Simulation summary

Compound  Space group  Method  Atomic volume [Å³/atom]
trigonal Cd2OS  P3m1  MACE-MPA-0 (machine-learned potential)  21.3